LaHfGe (Fmmm)
functional: PBEsol
density of states within about 0.4 eV of the Fermi energy: 1.182 states/eV per atom
highest Γ-point phonon frequency of the simulation cell: 189.8 1/cm

tetragonal MgZrBi (#129)
functional: r2SCAN+SOC
density of states within about 0.4 eV of the Fermi energy: 0.436 states/eV per atom